Computed values

DFT (r2SCAN) predicts that HfMo [No. 227] has a net magnetic moment of 0.00 μB per atom. DFT (r2SCAN) predicts that KP3Si2 [No. 15] has a net magnetic moment of 0.00 μB per atom. DFT (r2SCAN) predicts that PdSn [No. 194] has a net magnetic moment of 0.00 μB per atom. DFT (r2SCAN) gives AgBa2O8P2 [No. 12] a net magnetic moment of 0.00 μB per atom.